Simulation summary

We ran r²SCAN+D3(BJ) on Ni2CuTe2S4 (Cm) (remark: doubtful: the cell and its end members may not have kept one structure) and found that its formation energy referenced to the C2/m phases of Ni₂CuTe₆ and Ni₂CuS₆ is 40.53 meV/atom. When BiI₂O₂Y (No. 99) is calculated with DD-r²SCANH, the calculated max. energy gap near E_F is 3.182 eV and the calculated gap between the highest occupied and lowest unoccupied levels is 3.182 eV. We ran HSE06 hybrid DFT on the (110) surface of Ti3Nb2C2N3 (I4/mmm) (8.6 Å film) (remark: doubtful: it includes the strain energy of another functional's geometry) and found that its surface energy per unit area is 1.46 J/m^2. When Al₃GaRh₄ (No. 123) is calculated with r²SCAN+SOC, the average DOS within approximately ±0.4 eV of the Fermi level is 0.341 states/eV per atom. We ran HSE06 hybrid DFT on Cd₂S₂Se₃Zn₃ (No. 160) and found that its ΔE_f is -0.82 eV/atom. We ran r2SCAN meta-GGA on the Cu_Ag defect in Ag₄SSe (No. 99) (on 1 of 16 sublattice sites) and found that its lattice parameter a is 5.787 angstrom, its c-axis length is 4.174 angstrom, its mean distance between the dopant and its 6 nearest neighbours is 2.625 angstrom and its relative variation of the volume per atom is -1.125 %. When the (1 0 0) surface of CoInNiSb (No. 4) (9.7-Å-thick slab) is calculated with HSE06 hybrid DFT (remark: doubtful: it includes the strain energy of another functional's geometry), the surface energy per unit area is 0.79 J/m^2. When the (0 1 0) surface of LaO₆ScY₂ (No. 8) (7.4-Å-thick slab) is calculated with DFT (PBEsol), the surface energy per unit area is 1.08 J/m^2. We ran r2SCAN meta-GGA on the (1 0 0) surface of MnRu₃ (No. 59) (8.3-Å-thick slab) (remark: doubtful) and found that its average nearest-neighbour interatomic distance is 2.594 angstrom, its film thickness (nucleus to nucleus) is 6.702 angstrom and its shortest interatomic distance d_min is 2.576 angstrom. We ran HSE06 hybrid DFT on the V_Ga⁰ defect (next to 6 Ga, 4 Pt and 4 Ru) in Ga₃PtRu₂ (No. 123) (24-site supercell) and found that its average DOS within approximately ±0.4 eV of the Fermi level is 0.438 states/eV per atom. We ran SevenNet-0 (machine-learned potential) on the (11-20) surface of AsGa₂In₂N₃ (No. 156) (5.3-Å-thick slab) and found that its surface energy per unit area is 0.59 J/m^2. We ran HISS on a (100)-oriented slab of HfMoZr (thickness of about 8 Å, with substitution of the outermost Zr by Sc) and found that its work function φ is 3.09 eV. We ran v2-sregTM on the (001) surface of Pt8PdCu2 (C2/m) (11.8 Å film) and found that its work function φ is 5.20 eV. When the Si_O defect (site 3 of 3) in epsilon-molybdenum trioxide (on 1 of 24 sublattice sites) is calculated with r²SCAN+rVV10 (remark: doubtful), the net μ_spin per cell is 0.444 μB and the largest single-site spin moment (m_max) is 0.067 μB. When CoPtCu4Al (Pm) is calculated with HSE06 hybrid DFT (remark: doubtful: the cell isn't fully relaxed), the ΔE_f is -0.18 eV/atom. When Zr3Ti3CoSe2 (P-62m) is calculated with r2SCAN meta-GGA, the ΔE_f is -0.80 eV/atom. When the Ga_As⁰ defect (next to 1 Ga and 5 In) in As₂Ga₃In₄Sb₅ (No. 1) (28-atom cell, chemical potentials of the pure elements) is calculated with DFT (PBEsol), the E_f is 0.40 eV. When Ba2CaB2S6 (C2/m) is calculated with PET-OMAD-S (machine-learned potential), the arithmetic mean of the Voigt and Reuss shear moduli is 18.91 GPa, the isotropic Young's modulus in the Voigt–Reuss–Hill (VRH) scheme is 49.13 GPa, the Voigt-Reuss-Hill Poisson ratio ν_VRH is 0.299, the polycrystalline longitudinal sound velocity is 4.381 km s⁻¹, the aggregate shear-wave velocity V_S is 2.345 km s⁻¹ and the θ_D from elastic constants is 273.4 K. When Fe substituting for Cr (site 2 of 2) in Cr3C2 (Cmcm) (1 in 18) is calculated with HSE06 hybrid DFT, the average DOS within approximately ±0.4 eV of the Fermi level is 0.461 states/eV per atom. We ran DFT (PBEsol) on MnNiSn (No. 194) and found that its average DOS within approximately ±0.2 eV of the Fermi level is 0.712 states/eV per atom, its near-E_F spin polarization is -31.61 % and its largest single-site spin moment (m_max) is 3.148 μB. We ran r2SCAN meta-GGA on TiAu2Ga (P4/mmm) and found that its volume per atom is 16.9 Å3/atom. We ran HSE06 hybrid DFT on the (10-10) surface of AuNi₂PtSc₄ (No. 166) (3.9-Å-thick slab) and found that its calculated energy band gap is 0.00 eV. When the Cuᵢ⁰ defect in BaH₄O₄P₂ (No. 68) (44-atom cell, chemical potentials of the pure elements) is calculated with SevenNet-l3i5+D3(BJ) (machine-learned potential) (remark: doubtful), the E_f is 1.73 eV. When the Bi_Zn defect in melilite-type Ca₂O₇Si₂Zn (on 1 of 4 sublattice sites) is calculated with OFR2, the calculated max. energy gap near E_F is 2.704 eV and the calculated gap between the highest occupied and lowest unoccupied levels is 1.003 eV. When the (0 0 1) surface of Ag₂Pd (No. 62) (9.1-Å-thick slab) is calculated with DFT (PBEsol) (remark: doubtful), the work function φ is 4.69 eV. When V substituting for Mn in TaMn4Rh (F-43m) (1 in 16) is calculated with TM (remark: doubtful: the average over energy may be far from the value at the Fermi level itself, and can even change the other way), the average DOS within approximately ±0.4 eV of the Fermi level is 1.198 states/eV per atom. We ran HSE06 hybrid DFT on NbW3Co4Ge4 (Pm) and found that its volume per atom is 13.2 Å3/atom. When F₂ILa (No. 166) is calculated with r2SCAN meta-GGA, the calculated max. energy gap near E_F is 3.418 eV and the calculated gap between the highest occupied and lowest unoccupied levels is 3.418 eV. When the Mg_Pt⁰ defect (next to 8 Mg and 6 Pt) in IrMg₅Pt₄ (No. 123) (40-atom cell, chemical potentials of the pure elements) is calculated with DFT (PBEsol), the E_f is 1.48 eV. When the Pt_Al defect in B2 AlPd (3.7% Pt doping) is calculated with HSE06 hybrid DFT, the average DOS within approximately ±0.4 eV of the Fermi level is 0.261 states/eV per atom. When AlB2-type molybdenum diboride is calculated with DFT (PBEsol), the lattice parameter a is 3.019 angstrom and the c-axis length is 3.277 angstrom. As measured, it has a = 3.05, c = 3.113 Å (AlB2 type, high-temperature form). When the (0 1 0) surface of Ga₅Rh₆Sc (No. 65) (6.4-Å-thick slab) is calculated with HSE06 hybrid DFT, the calculated energy band gap is 0.00 eV.